Relaxed structures from a DFT study of SiH2I adsorbed on Si-terminated CoSi2(111) precovered with 3.4 (EtCp) per nm²

They can include metastable forms and reference structures, such as a clean host or a free molecule. Learned potentials proposed many of the starting structures, and made any amorphous part.

A slab (C35Co48H45Si96), relaxed in rev-vdW-DF2 with the first 72 atoms held:
224
Lattice="13.1029 0 0 -6.5515 11.3475 0 0 0 30" pbc="T T F"
Si 4.368 0 6
Si 10.919 0 6
Si 1.092 1.891 6
Si 7.643 1.891 6
Si -2.184 3.783 6
Si 4.368 3.783 6
Si 1.092 5.674 6
Si 7.643 5.674 6
Si -2.184 7.565 6
Si 4.368 7.565 6
Si -5.46 9.456 6
Si 1.092 9.456 6
Co 2.184 0 6.772
Co 8.735 0 6.772
Co -1.092 1.891 6.772
Co 5.46 1.891 6.772
Co 2.184 3.783 6.772
Co 8.735 3.783 6.772
Co -1.092 5.674 6.772
Co 5.459 5.674 6.772
Co -4.368 7.565 6.772
Co 2.184 7.565 6.772
Co -1.092 9.456 6.772
Co 5.459 9.456 6.772
Si 0 0 7.544
Si 6.551 0 7.544
Si 3.276 1.891 7.544
Si 9.827 1.891 7.544
Si 0 3.783 7.544
Si 6.551 3.783 7.544
Si -3.276 5.674 7.544
Si 3.276 5.674 7.544
Si 0 7.565 7.544
Si 6.551 7.565 7.544
Si -3.276 9.456 7.544
Si 3.276 9.456 7.544
Si 2.184 0 9.088
Si 8.735 0 9.088
Si -1.092 1.891 9.088
Si 5.46 1.891 9.088
Si 2.184 3.783 9.088
Si 8.735 3.783 9.088
Si -1.092 5.674 9.088
Si 5.459 5.674 9.088
Si -4.368 7.565 9.088
Si 2.184 7.565 9.088
Si -1.092 9.456 9.088
Si 5.459 9.456 9.088
Co 0 0 9.861
Co 6.551 0 9.861
Co 3.276 1.891 9.861
Co 9.827 1.891 9.861
Co 0 3.783 9.861
Co 6.551 3.783 9.861
Co -3.276 5.674 9.861
Co 3.276 5.674 9.861
Co 0 7.565 9.861
Co 6.551 7.565 9.861
Co -3.276 9.456 9.861
Co 3.276 9.456 9.861
Si 4.368 0 10.633
Si 10.919 0 10.633
Si 1.092 1.891 10.633
Si 7.643 1.891 10.633
Si -2.184 3.783 10.633
Si 4.368 3.783 10.633
Si 1.092 5.674 10.633
Si 7.643 5.674 10.633
Si -2.184 7.565 10.633
Si 4.368 7.565 10.633
Si -5.46 9.456 10.633
Si 1.092 9.456 10.633
Si -0.094 3.787 12.146
Si 6.484 0.012 12.185
Si 3.323 1.859 12.156
Si 9.832 1.888 12.197
Si 6.485 3.768 12.182
Si -3.26 5.683 12.177
Si 3.337 5.687 12.169
Si -0.072 7.588 12.177
Si 6.495 7.559 12.174
Si 3.308 9.445 12.173
Si -3.237 9.477 12.182
Si 6.488 11.317 12.164
Co 1.034 1.868 12.839
Co 7.599 1.888 12.946
Co 1.05 5.696 12.854
Co 7.611 5.662 12.886
Co 1.057 9.469 12.882
Co 7.629 9.452 12.882
Co 4.35 3.75 13.127
Co 10.895 3.795 13.087
Co 4.362 7.549 13.14
Co -2.21 7.589 13.092
Co 4.352 11.331 13.05
Co 4.364 0.037 13.208
Si 2.103 3.776 13.301
Si 2.132 7.575 13.517
Si -4.428 11.342 13.525
Si 8.69 0.002 13.59
Si 8.672 3.784 13.588
Si 8.675 7.562 13.56
Si -1.068 1.89 13.728
Si -1.051 5.691 13.729
Si 5.517 5.657 13.788
Si 5.533 9.449 13.772
Si -1.037 9.47 13.775
Si 5.536 1.891 13.897
Si 1.323 1.923 15.103
Si 1.377 5.678 15.16
Si 7.883 5.712 15.204
Si 1.375 9.426 15.184
Si -5.199 9.463 15.231
Si 7.851 1.858 15.286
Si -1.847 3.808 15.417
Co 2.583 3.782 15.378
Si -1.853 7.564 15.421
Si 4.71 11.319 15.36
Si 4.761 0.012 15.533
Si 4.766 3.759 15.463
Si 4.8 7.606 15.471
Co 2.526 0.054 15.723
Co 2.566 7.536 15.715
Co 9.022 3.792 15.819
Co -4.082 7.591 15.779
Co 2.509 11.31 15.826
Co -0.774 1.905 16.035
Co -0.722 5.67 16.005
Co 5.781 5.662 16.095
Co -0.72 9.434 16.058
Co 5.851 9.532 16.154
Co 5.77 1.895 16.403
Si 0.429 0.085 16.552
Si 10.087 1.884 16.572
Si 0.536 3.78 16.571
Si 0.446 7.565 16.6
Si 3.345 2.016 16.706
Si 6.956 3.852 16.697
Si 3.458 5.583 16.72
Si -3.012 5.69 16.684
Si 3.52 9.397 16.724
Si -3.024 9.476 16.727
Si 0.466 11.248 16.844
Si 6.947 7.526 16.866
C 1.526 3.795 18.199
C 5.797 9.514 18.205
C 5.777 1.337 18.348
C 6.334 2.696 18.443
C 2.508 4.994 18.397
H -2.192 10.767 18.415
C 2.432 2.555 18.453
H -2.604 7.102 18.536
C 4.31 9.302 18.534
C -2.728 6.004 18.592
C -2.853 9.913 18.644
H 4.77 1.157 18.715
H 1.843 1.676 18.749
H 1.984 5.91 18.723
C 6.535 8.257 18.674
H 6.185 10.418 18.707
C 6.857 0.374 18.773
H 5.646 3.49 18.76
H -0.535 5.487 18.897
H -4.776 11.08 18.981
C 7.641 2.542 19.092
H 0.824 3.821 19.055
H 3.871 10.15 19.07
H 9.923 0.475 19.237
C -1.559 5.361 19.243
H 7.506 8.463 19.152
C 7.936 1.229 19.307
H 8.296 3.372 19.342
H 8.215 5.957 19.269
C 4.301 8.068 19.358
H -1.202 8.546 19.432
C -4.037 10.395 19.393
H 0.003 10.841 19.355
C 3.313 3.084 19.547
C 3.391 4.433 19.452
C 9.239 5.648 19.466
C 5.54 7.534 19.518
C -2.154 9.041 19.626
H 3.402 7.696 19.86
C 9.173 0.757 20
H 6.305 5.571 19.961
H 3.982 5.053 20.116
H 3.851 1.196 20.448
C -1.967 4.692 20.363
H 9.617 1.615 20.532
C 9.696 4.884 20.497
C 5.908 6.457 20.495
H 1.98 10.061 20.452
C 3.836 2.268 20.699
C -4.033 9.89 20.66
C -2.856 9.036 20.795
H 4.871 2.559 20.949
H -0.101 3.828 20.943
H 4.998 6.131 21.018
C 2.383 10.945 20.971
H 7.837 7.295 21.153
H 9.092 4.468 21.306
C -1.116 3.956 21.352
H -1.521 2.938 21.508
H 7.118 9.642 21.503
H 3.319 10.642 21.462
C 6.902 6.903 21.575
H -5.338 11.268 21.626
H 1.896 2.196 21.706
H -2.573 8.493 21.698
C -5.059 10.204 21.717
H 1.662 11.231 21.751
C 2.941 2.453 21.938
H 7.161 6.053 22.225
H 6.449 7.683 22.205
H 2.958 3.498 22.282
H -0.592 5.677 22.581
C -1.032 4.676 22.706
H 3.276 1.807 22.764
C -4.609 9.912 23.147
H -2.03 4.804 23.151
H -4.407 8.84 23.293
H -0.412 4.112 23.418
H -3.688 10.461 23.394
H -5.383 10.207 23.87
